Computed values

At the r²SCAN level, CuAu5In2 (space group Pmm2) (+2% biaxial strain in the (010) plane) shows an E(ε) − E(0) of 3.620 meV/atom and an average in-plane stress (tensile positive) of 1.284 GPa.
At the MACE-MPA-0 (machine-learned potential) level, LaBiO4 (space group C2/c) (-0.5% uniaxial strain along [010]) shows an E(ε) − E(0) of 0.135 meV/atom and a tension-positive uniaxial stress of -0.577 GPa.
At the SevenNet-0 (machine-learned potential) level, B1 Hf1 Ir6 Zr1 (space group No. 216) (+3% (001) biaxial strain, out-of-plane dimension fixed) shows an E(ε) − E(0) of 46.83 meV/atom and an average in-plane stress (tensile positive) of 15.59 GPa.
According to PET-OMAD-S (machine-learned potential), cubic CsPbCl3 (uniaxially strained by +2% along [110]) has an E(ε) − E(0) of 0.699 meV/atom and a tension-positive uniaxial stress of 0.307 GPa.
At the PET-OMAD-S (machine-learned potential) level, A-type La2O3 (applied [0001]–[1-100] shear of +3.6%) (remark: doubtful: it relaxed to a cell whose proportions differ from the given one's by over 8%) shows an E(ε) − E(0) of 4.504 meV/atom and a shear stress τ of 2.451 GPa.
At the GGA-PBEsol level, As4 Ba1 O16 Sr1 Zr2 (space group No. 12) (applied [010]–[001] shear of +1.2%) shows an E(ε) − E(0) of 0.190 meV/atom and a shear stress τ of 0.332 GPa.
According to HSE, Co1 Pt1 Ti6 (space group No. 139) (biaxially strained by +1% in the (001) plane) has an E(ε) − E(0) of 1.805 meV/atom and an average in-plane stress (tensile positive) of 2.059 GPa.
At the EAM (force field) level, Al10 Ta1 Ti1 (space group No. 148) (biaxially strained by -1.5% in the (11-20) plane) shows an E(ε) − E(0) of 2.131 meV/atom and an average in-plane stress (tensile positive) of -1.410 GPa.
According to MACE-MPA-0 (machine-learned potential), B3 Cs1 S5 (space group No. 1) (uniaxially strained by -3% along [100]) has an E(ε) − E(0) of 3.508 meV/atom and a tension-positive uniaxial stress of -1.502 GPa.
At the PET-OMAD-S (machine-learned potential) level, C1 Ge3 Si2 (space group No. 156) (uniaxial strain ∥ [0001]: +3%, transverse dimensions constant) shows an E(ε) − E(0) of 10.45 meV/atom and a tension-positive uniaxial stress of 5.898 GPa.
At the GGA-PBEsol level, Cd4 Pb6 S5 Se4 Te1 (space group No. 6) (uniaxially strained by -4.5% along [100]) shows an E(ε) − E(0) of 9.857 meV/atom and a tension-positive uniaxial stress of -2.707 GPa.
According to PET-OMAD-S+D3(BJ) (machine-learned potential), La3 S7 Ta1 (space group No. 63) (biaxially strained by +3% in the (001) plane) has an E(ε) − E(0) of 12.66 meV/atom and an average in-plane stress (tensile positive) of 2.869 GPa.
At the GGA-PBEsol level, Mo3 Ti4 (space group No. 12) (biaxially strained by +1.5% in the (100) plane) shows an E(ε) − E(0) of 4.138 meV/atom and an average in-plane stress (tensile positive) of 2.965 GPa.
At the MACE-MPA-0 (machine-learned potential) level, Mo4 W3 (space group No. 42) (uniaxial strain ∥ [001]: +1.6%, transverse dimensions constant) shows an E(ε) − E(0) of 6.112 meV/atom and a tension-positive uniaxial stress of 7.520 GPa.
According to r²SCAN, Pb8 S5 Se1 Te2 (space group No. 10) (uniaxially strained by +1.5% along [001]) has an E(ε) − E(0) of 0.997 meV/atom and a tension-positive uniaxial stress of 0.769 GPa.
At the HSE06+D3(BJ) level, gray As (uniaxially strained by +1% along [1-100]) shows an E(ε) − E(0) of 0.496 meV/atom and a tension-positive uniaxial stress of 0.761 GPa.